{"compound": "orthorhombic UTh3O8", "space_group": "Cmmm", "method": "r2SCAN meta-GGA", "remark": "the magnetic order is undecided", "net magnetization [μB per atom]": 0.17}